{"formula": "MgZn2P2", "sg": "P-3m1, no. 164", "xc": "r2SCAN+SOC", "remark": "The undoped crystal's own electrons and holes change the coefficient by 10 μV/K or more up to 10¹⁸ per cm³ at 900 K, and the second set's often at heavier doping and lower temperature too. Those values hang on the gap, and on giving electrons and holes the same relaxation time. r2SCAN usually makes a gap too narrow. HSE06 gives these bands a gap of 1.22 eV", "intrinsic electron or hole concentration at 600 K [per cm³]": 1.2e+16, "intrinsic electron or hole concentration at 900 K [per cm³]": 4.6e+17}
{"formula": "SrCaZnSbP", "sg": "Cmc2_1, no. 36", "xc": "HSE06+SOC", "intrinsic electron or hole concentration at 300 K [per cm³]": 7.9e+13, "intrinsic electron or hole concentration at 600 K [per cm³]": 8.4e+16, "intrinsic electron or hole concentration at 900 K [per cm³]": 1.1e+18}